Computed values

With MACE-MPA-0 (machine-learned potential), we obtain for RbGeBrI₂ (space group Cm, no. 8) a V/N of 44.2 A^3/atom.